- polar orthorhombic (Pca21) ZrO2 with Y on 6.25% of the cation sites and Nb on 6.25% of the cation sites, (001) film at 0% biaxial strain, one quasi-random Zr28Y2Nb2O64 cell, uniform polarization reversal with the polar and spacer layers swapping roles: r2SCAN+rVV10 (remark: not checked against measurements) switching barrier 33.0 meV per formula unit, energy of the reversed state relative to the start, with the dopants left in place -1.6 meV per formula unit, spontaneous polarization (half the charge switched along c) 53.1 μC/cm²